the reaction CH3C(O)2CHC(CH3)O* → CH3C(O)2CHC(CH2)O* + H* on Rh(211); rev-vdW-DF2; C-H distance in the transition state (breaking bond): 1.45 Å; magnitude of the transition state's imaginary frequency (rigid slab): 814 cm-1; net Bader charge on the adsorbate in the transition state: -1.24 e; zero-point correction to the forward barrier: -0.12 eV
tetragonal ZrO2, interstitial Si; DD-RSH-CAM (remark: a further charge may be stable; a lower state may be missing; this method missed its lab check); highest stable charge: 4 e
the Ni vacancy on Ni/Si-terminated MnP-type NiSi(010), ideal cut; RPBE + transition-state theory with r²SCAN vibrations (remark: the same calculation in r2SCAN missed its lab check on pure metals' adatoms; its lowest form is Si vacancy plus Ni vacancy plus Si on Ni's site plus Ni adatom; a lower path may exist; a lower form of the defect may exist; this ideal face wouldn't be stable in equilibrium); log10 of the defect's own diffusion coefficient in cm²/s at 300 °C (along [100]): -6.3; log10 of the surface mass-transport diffusivity δD in cm³/s at 100 °C (along [100], stoichiometric crystal): -18.4; log10 of the surface mass-transport diffusivity δD in cm³/s at 300 °C (along [100], stoichiometric crystal): -15.0; log10 of the surface mass-transport diffusivity δD in cm³/s at 400 °C (along [100], stoichiometric crystal): -14.1
low-density amorphous InGaZnO4 (4.75 g/cm³), Ga atom (bonded to 4 O; 3.48 Å from the defect) at an O vacancy (charge +2; the missing O was bonded to 2 In and 1 Ga; nearest metals Ga at 1.7 Å, In at 2.5 Å, In at 2.7 Å, Zn at 3.1 Å and In at 3.4 Å); HSE06 on r²SCAN geometries (remark: such values missed their lab check; a learned potential made the glass); quadrupole coupling C_Q of ⁷¹Ga: 20.1 MHz
a 5-atom Cu cluster on α-cristobalite SiO2(101) with 4.9 Cl per nm², unreacted with the surface; DFT-PBEsol (remark: the same calculation in r2SCAN+rVV10 missed its lab check; the program warned about an electronic state; the flat form isn't level); energy of the heaped or upright form less the flat-lying form: -0.48 eV
amorphous In-Ga-Zn oxide (In:Ga:Zn = 4:1:1), O atom (bonded to 3 In and 1 Ga; 3.37 Å from the defect) at an O vacancy (charge +2; the missing O was bonded to 3 In and 1 Zn; nearest metals In at 2.4 Å, In at 2.4 Å, In at 2.5 Å, Zn at 2.5 Å and Zn at 3.2 Å); HSE06 on r²SCAN geometries (remark: such values missed their lab check; a learned potential made the glass); quadrupole coupling C_Q of ¹⁷O: 2.49 MHz
O impurity at the hcp Ru (11-22)[1-100] symmetric tilt GB, interstitial dopant, areal concentration 1.06×10¹⁸ m⁻²; PBEsol + Landauer transport (remark: the same calculation in r2SCAN missed its lab check on pure metals' clean boundaries; may not be converged); specific resistance added to the clean boundary's: 0.075 fΩ m²; specific resistance: 0.469 fΩ m²; mean electron reflection probability: 43.9 %; Landauer conductance per area: 0.9376 ×10¹⁵ S/m²
clean Ir(111) surface, F atom (bonded to Ti, and to Ir of the surface; one of 2 alike) of intact adsorbed TiF4, at a coverage of 0.98/nm²; r²SCAN ΔSCF on r²SCAN+rVV10 geometries (remark: not checked against measurements); core-level F 1s binding-energy shift (relative to F bonded to Ti in gaseous TiF4, after adding the adsorbate-free surface's work function): -3.87 eV; initial-state part of the F 1s shift (relative to F bonded to Ti in gaseous TiF4, after adding the adsorbate-free surface's work function): -0.75 eV; final-state (screening) part of the F 1s shift (relative to F bonded to Ti in gaseous TiF4, after adding the adsorbate-free surface's work function): -3.12 eV
*SiH2Cl → *SiHCl + *H over Mo(110); rev-vdW-DF2 (remark: this method missed its lab check); activation barrier from the adsorbed reactant: 0.12 eV
gas-phase dissociative electron attachment e⁻ + MgEtCl → MgEt⁻ + Cl; r²SCAN-D4//ωB97X-D3(BJ) (remark: not checked against measurements); thermochemical threshold energy at 0 K: 4.06 eV
otherwise clean In0.25Ga0.75N(10-10) surface, reaction Mg(C5H5)2(g) + NH2* → NH(MgC5H5)* + C5H6(g) (exchange with a surface group; the two bonds swap partners) at a surface Ga atom, with an H-terminated N neighbour, 1.39 nm² supercell; r²SCAN+rVV10 (remark: crowded by its periodic images; one random arrangement of the alloy; the saddle covers only a later part of the step); Bader charge of the reacting N atom at the transition state: -1.57 e; Bader charge of the reacting H atom at the transition state: 0.21 e; Bader charge of the reacting Mg atom at the transition state: 1.70 e
reaction RuOCl2(g) → RuCl2(g) + O(g); r²SCAN-D4//ωB97X-D3(BJ) (remark: not checked against measurements; a ground state's spin is unsure); bond dissociation energy at 0 K: 4.60 eV
gas-phase protolytic ligand exchange between Al(CH3)3 and (CH3)3CNH2 forming Al((CH3)3CNH)(CH3)2 and CH4; transition-state theory with Eckart tunneling on PBE0-D3(BJ)//ωB97X-D3(BJ) (remark: the same calculation in ωB97M-V missed its lab check on rates); log10 of the rate constant in cm³ molecule⁻¹ s⁻¹ (100 °C, high-pressure limit): -15.8; log10 of the rate constant in cm³ molecule⁻¹ s⁻¹ (200 °C, high-pressure limit): -15.6; log10 of the rate constant in cm³ molecule⁻¹ s⁻¹ (300 °C, high-pressure limit): -15.5; log10 of the rate constant in cm³ molecule⁻¹ s⁻¹ (400 °C, high-pressure limit): -15.3
amorphous mixed oxide of indium, gallium and zinc in the atomic proportions 1:3:2, metal atom (of those within 4 Å) whose 1s level changes most at an O vacancy (charge +2); LAK ΔSCF on r²SCAN geometries (remark: not checked against measurements; a learned potential made the glass; without the cell's charged background, about 0.2 eV higher per unit of positive charge; some sites include a lasting rearrangement of the glass); core-level Ga 2p binding-energy shift (relative to its element's mean in the defect-free film, mean over 7 sites where that is Ga): 0.68 eV; core-level Ga 2p binding-energy shift (relative to its element's mean in the defect-free film, lowest of 7 sites where that is Ga): 0.39 eV; core-level Ga 2p binding-energy shift (relative to its element's mean in the defect-free film, highest of 7 sites where that is Ga): 0.89 eV
hydroxylated monoclinic HfO2(-111), with 2.3 terminal OH and 2.3 bridging OH per nm², C atom (bonded to 3 H and C; one of 6 alike) of intact adsorbed SiH2(NHtBu)2, coverage 0.76 per nm²; PBEsol ΔSCF on r²SCAN+rVV10 geometries (remark: its lab check passed, but had no case like this); core-level C 1s binding energy (from the vacuum level of the adsorbate-free surface, calibrated to one measured line): 289.38 eV
CHNH* → HCN* + H* on the Si-terminated tetragonal MoSi2(112) surface; harmonic transition-state theory on rev-vdW-DF2 (remark: this method missed its lab check on barriers; the surface itself rearranges); log10 of the backward rate constant in s⁻¹ (300 °C, per site at unit coverages): 1.0
interstitial H in amorphous Ga-Zn-O with an Ga/Zn atomic ratio of 1/5, q = -1, O–H group with O–Ga = 1.91 Å, O–Zn = 2.02, 2.21 Å, H···O = 1.59 Å to the next O; DFT-r2SCAN (remark: a learned potential made the glass; this method's wavenumbers just missed their lab check); harmonic O-H stretch wavenumber: 2732 cm-1; O-H bond length: 1.015 Å; Bader charge of H: 0.62 e
tetragonal perovskite BaTiO3, La substitutional on Ti; DFT-r2SCAN (remark: the perfect host is probably unstable at 0 K); Bader charge of the La atom (defect charge -1): 2.03 e
reaction S3(g) → S2(g) + S(g), parent molecule: trisulfur; B2GP-PLYP-D3(BJ)//ωB97X-D3(BJ) (remark: not checked against measurements); bond dissociation energy at 0 K: 2.50 eV
gas-phase reaction NbF4 → NbF3 + F; a collision-limit estimate on ωB97M(2)//PBE0-D3(BJ) with Lindemann falloff (remark: not checked against measurements; a ground state's spin is unsure); log10 of an upper bound on the rate constant in s⁻¹ (300 °C, in 100 Pa of N2): -33.1
gas-phase reaction Ir(allyl)(C2H4)2 → Ir(C2H4)2 + allyl; a collision-limit estimate on PBE0-D3(BJ) (remark: not checked against measurements); log10 of an upper bound on the high-pressure rate constant in s⁻¹ (200 °C): -9.1; log10 of an upper bound on the high-pressure rate constant in s⁻¹ (300 °C): -4.1; log10 of an upper bound on the high-pressure rate constant in s⁻¹ (400 °C): -0.6
wurtzite AlN with Y on 33.3% of the cation sites, (0001) film at +2% biaxial strain, one quasi-random Al32Y16N48 cell; DFT-r2SCAN (remark: the same calculation in r2SCAN+rVV10 missed its lab check); electromechanical coupling kt²: 16.5 %
gas-phase dissociative electron attachment e⁻ + TeCl(OEt) → TeCl + OEt⁻; B2GP-PLYP-D3(BJ)//ωB97X-D3(BJ) (remark: not checked against measurements); thermochemical threshold energy at 0 K: 0.65 eV
electron-impact fragmentation of BCl(PH3) gas into the cation B(PH3)⁺ and the atomic anion Cl⁻; CCSD(T)//ωB97X-D3(BJ) (remark: not checked against measurements; a ground state's spin is unsure; the neutral has a lower form); thermochemical threshold energy at 0 K: 8.01 eV
fcc Cu(001)/Cu(001) interface with 7 × 10¹⁴ F atoms/cm² between the two sides, bottom layer named first, in-plane close-packed directions parallel; DFT-r2SCAN (remark: an idealized interface); mean Bader charge of the interlayer's F atoms: -0.74 e; shortest F-Cu distance: 2.09 Å
gaseous CoH(CO)2⁻, doublet, anion of: dicarbonylhydridocobalt; ωB97X-D3(BJ); Co-H distance: 1.627 Å; Co-C distance (center to ligand): 1.772 Å; C-Co-C angle: 134 degrees; C-Co-H angle: 113 degrees
a free-standing (110) film of 6 cation layers cut from tetragonal (P42/nmc) Hf0.5Zr0.5O2, indexed on a 3.6 × 3.6 × 5.2 Å cell, Hf and Zr in alternate planes, with 1 × (O replaced by 2 F) on each face per 26 Å² cell; one-shot HSE06 on r²SCAN+rVV10 orbitals and geometries (remark: this method missed its lab check; it may have no barrier to the lower form; only metastable; the k-mesh can miss a band edge); ionisation energy (from the bulk band edge, face with the higher vacuum level): 9.32 eV; ionisation energy (from the bulk band edge, face with the lower vacuum level): 9.26 eV
Si(111), with one H on each top Si atom, then modified (added HCl: 2.6 per nm²), recoil ejection of Cl from the surface, kick along the outward normal to the Cl atom, which has 1 Cl-Si bond to the surface and is outermost, 1.15 nm² cell at 0 K; DFT-r2SCAN (remark: this method missed its lab check on differences between elements' cohesive energies); frozen-atom removal energy (to take neutral Cl far away with every atom frozen): 4.43 eV
180° wall between polar domains on the (31-40) plane of wurtzite AgI, an IDB* broken by a kink at every 3.5 cells, which steps forward by shifting these kinks along; DFT-r2SCAN (remark: not checked against measurements); wall energy: 23.1 mJ/m²; barrier for the whole wall to move one step: 15.6 mJ/m²; change in polarization across the wall: 42.5 μC/cm²
polar Pca2₁ phase of Hf0.5Zr0.5O2 with 6.25 cat.% La and compensating vacancies on 1.56% of O sites, film orientation (111), -2% biaxial strain, Hf15Zr15La2O63 simulation cell, one quasi-random structure; HSE06 on r²SCAN+rVV10 geometries (remark: not checked against measurements); calculated band gap (counting any defect levels): 5.08 eV
amorphous mixed oxide of indium, gallium and zinc in the atomic proportions 2:1:3, Zn atom (bonded to 4 O; 3.60 Å from the defect) at an O vacancy (charge 0; the missing O was bonded to 1 In and 2 Zn; nearest metals In at 1.2 Å, Zn at 2.3 Å, Zn at 2.4 Å, In at 3.0 Å and Zn at 3.1 Å); DFT-r2SCAN (remark: not checked against measurements; a learned potential made the glass; includes a lasting rearrangement of the glass; with the core hole its sign may differ); initial-state Zn 1s binding-energy shift (relative to its element's mean in the defect-free film): -0.07 eV; initial-state Zn 1s binding-energy shift (relative to the same atom without the defect): -0.19 eV
gas-phase dissociation SeH(vinyl) → SeH + C2H3; PBE0-D3(BJ)//ωB97X-D3(BJ) (remark: not checked against measurements); bond dissociation energy at 0 K: 3.10 eV